Calculated properties

## GdCu2 (P6/mmm, #191)
DFT (PBE) results
average volume per atom: 19.0 Å³/atom

## K4BeP2 (I4/mmm, #139)
r²SCAN+rVV10 results
net spin moment: 0.00 μB per atom

## InGaSe3 (Cc, #9)
r²SCAN+rVV10 results
theoretical minimum vertical gap between the valence and conduction bands: 1.28 eV

## Li2MnAgP2 (I-42d, #122), transition: Curie
r²SCAN linear response, Monte Carlo results
T_C (linear response): 461 K

## Gd3Ta2N6 (I4/mmm, #139)
DFT (r2SCAN) results
E_form: -1.57 eV/atom

## Cu4WSe5 (I-4, #82)
r²SCAN+rVV10 results
E_form: -0.23 eV/atom

## YZrAs4 (P21/m, #11)
DFT (r2SCAN) results
density: 6.49 g/cc
energy relative to the most stable decomposition products: 73 meV per atom
energy of cohesion: 4.56 eV/atom
DOS at the Fermi level: 0.36 per eV per atom

## PdPtAg2Cd4 (P4mm, #99)
r²SCAN+rVV10 results
net spin moment: 0.00 μB per atom

## CaCu5-type SrPt5
DFT (r2SCAN) results
net spin moment: 0.00 μB per atom

## CrB2O6 (I-42m)
DFT (r2SCAN) results
density: 2.15 g/cc
energy of cohesion: 5.71 eV/atom

## TlBiCd2O6 (R3)
DFT (r2SCAN) results
net spin moment: 0.00 μB per atom

## ytterbium vanadate (Cmcm, #63)
DFT (r2SCAN) results
largest site-resolved magnetic moment: 0.94 μ_B

## Sr2MnVO6 (Fm-3m, #225)
PBE+U results
largest site-resolved magnetic moment: 3.53 μ_B
magnetic polarization J: 0.00 T
Fermi-level spin polarization magnitude: 0.0 %
energy gain of the FM state over the most stable alternative spin configuration: -6 meV per magnetic atom

## Ta4Mo7B8 (Immm)
DFT (PBE) results
average volume per atom: 11.7 Å³/atom

## LiYSn (P63mc, #186)
optB86b-vdW results
average volume per atom: 22.7 Å³/atom

## Mn4Rh5Ge (R-3m, #166)
r²SCAN+rVV10 results
E_form: -0.53 eV/atom